Computed values

crystal; case; functional; remark; Fermi contact term a_iso for ⁶⁷Zn [MHz]; zinc-67 principal hyperfine parameter A of smallest magnitude [MHz]; principal ⁶⁷Zn hyperfine coupling constant of intermediate magnitude [MHz]; principal value of A(⁶⁷Zn) with the largest magnitude [MHz]
a-InGaZnO₄ (cooling rate 270 K/ps); "Zn atom (neighbours O at 1.82, 1.90 and 2.18 Å; nearest metal Ga at 2.75 Å; 1.68 Å from the defect) at an O vacancy (charge +1; the missing O was bonded to 1 In, 1 Ga and 1 Zn; nearest metals Zn at 1.7 Å, Ga at 2.1 Å, In at 2.5 Å, Ga at 3.2 Å and Ga at 3.5 Å)"; HSE06 on r2SCAN geometries; "not checked against measurements; a learned potential made the glass; the isotropic part lacks core polarization; this form is never the stable one in HSE06"; 118; 106; 112; 137
a-In–Ga–Zn–O with cation ratio In:Ga:Zn = 1:3:6; "Zn atom (neighbours O at 1.93, 1.94, 2.00 and 2.01 Å; nearest metal Zn at 2.95 Å; 4.66 Å from the defect) at an O vacancy (charge +1; the missing O was bonded to 1 Ga and 3 Zn; nearest metals Zn at 1.7 Å, Zn at 2.0 Å, Zn at 2.6 Å, Ga at 2.7 Å and Ga at 3.4 Å)"; HSE06 on r2SCAN geometries; "not checked against measurements; a learned potential made the glass; the isotropic part lacks core polarization; this form is never the stable one in HSE06"; 6.4; 6.0; 6.0; 7.1